DFT results

We ran DFT-PBEsol on Mn3Si (trimanganese silicide) (Pm-3m) and found that its bulk modulus is 235 GPa.